Ca3NaO6Os [R-3c] was studied in DFT (r2SCAN), where its abs(CQ) for Ca equals 2.19 MHz, its highest Ca NQR frequency equals 0.452 MHz, its zz component of the O electric-field-gradient tensor in its principal axis system equals 5.60 ×10²¹ V/m², its η of the EFG at O equals 0.15, its abs(CQ) for O equals 3.47 MHz and its highest O NQR frequency equals 1.04 MHz.
Within r2SCAN+rVV10, CsMgAuSe2 [Cmme] is found to have a cell volume per atom of 29.2 Å³/atom.
LiN2Pa [I41/amd] was studied in DFT (r2SCAN), where its effective hole mass parallel to the ab plane equals 0.62 m_0 and its hole mass parallel to the c-axis equals 1.6 m_0.
As3FrRb [Fmmm] was studied in r2SCAN+rVV10, where its mh* along b equals 0.37 m_0, its hole mass parallel to the c-axis equals 0.92 m_0 and its effective hole mass parallel to a equals 0.96 m_0.
Cl6Cs2CuNi [I4/mmm] was studied in r2SCAN+U+rVV10, where its abs(CQ) for Cu equals 65.7 MHz, its highest Cu NQR frequency equals 32.9 MHz, its zz component of the Ni electric-field-gradient tensor in its principal axis system equals -10.4 ×10²¹ V/m², its η of the EFG at Ni equals 0.00, its abs(CQ) for Ni equals 40.8 MHz and its highest Ni NQR frequency equals 20.4 MHz.
Ba2SbSnTe5 [Cmc21] was studied in r2SCAN+rVV10, where its Te 5p contribution to N(EF) in states per eV per Te atom equals 0.19.
Ga4In3Zn2 [C2/m] was studied in DFT (r2SCAN), where its Zn 3d contribution to N(EF) in states per eV per Zn atom equals 0.011, its In 5s contribution to N(EF) in states per eV per In atom equals 0.15, its In 5p contribution to N(EF) in states per eV per In atom equals 0.27, its Ga 4s contribution to N(EF) in states per eV per Ga atom equals 0.079 and its Ga 4p contribution to N(EF) in states per eV per Ga atom equals 0.34.
BiHo6O12 [R-3] was studied in DFT (r2SCAN) (remark: 4f levels left out), where its theoretical bandgap energy equals 0.00 eV.
Rb3YSc2Se6 [C2/m] was studied in r2SCAN+rVV10, where its average atomic basin volume of rubidium from Bader analysis equals 27.4 Å3, its average atomic basin volume of yttrium from Bader analysis equals 15.2 Å3, its average atomic basin volume of scandium from Bader analysis equals 11.1 Å3 and its average atomic basin volume of selenium from Bader analysis equals 36.4 Å3.
Within r2SCAN+U, Fe5V(PO4)6 [P1] is found to have a Fe 3d electron count per atom (filled states) of 5.7, a band center ε_3d − E_VBM of occupied Fe states of -6.15 eV, a V 3d electron count per atom (filled states) of 2.9, a band center ε_3d − E_VBM of occupied V states of -3.92 eV, a P 3p electron count per atom (filled states) of 1.0 and a band center ε_3p − E_VBM of occupied P states of -6.28 eV.
Sr5Mg4Ga [P4/mmm] was studied in DFT (r2SCAN), where its spectral position of the reflectivity minimum equals 660 nm and its reflectivity at the dip wavelength equals 53 %.
Within r2SCAN+rVV10, TeY [P-6m2] is found to have a visible transmittance T_vis at a film thickness of 10 nm of 47 %, a hyperbolic spectral bandwidth Δ(ħω) of 0.00 eV and an absorptive part ε2 of the interband dielectric function averaged from 800 to 2500 nm of 2.4.
Mg3Zn2In [Cmmm] was studied in DFT (r2SCAN), where its Re(ε) at 633 nm equals -18 and its dielectric loss factor ε″ at 633 nm wavelength equals 12.
Mg6RhPd2 [P-3m1] was studied in DFT (r2SCAN), where its hyperbolic spectral bandwidth Δ(ħω) equals 0.00 eV and its absorptive part ε2 of the interband dielectric function averaged from 800 to 2500 nm equals 40.
Within r2SCAN+rVV10, AuCl6HRb2 [I4/mmm] is found to have a cell volume per atom of 25.8 Å³/atom.
Within DFT (r2SCAN), Ga5Ni [I4/mcm] is found to have an interband ε2 at 0.5 eV of 40, an interband ε2 at 0.75 eV of 70, an interband ε2 at 1 eV of 61, an interband ε2 at 1.25 eV of 57, an interband ε2 at 1.5 eV of 66 and an interband ε2 at 2 eV of 52.